Computed values

[r2SCAN, at 300 K with vibrations] Al3B4N (Cm): phonon-corrected volume V at 300 K from the r2SCAN meta-GGA = 9.70 A^3/atom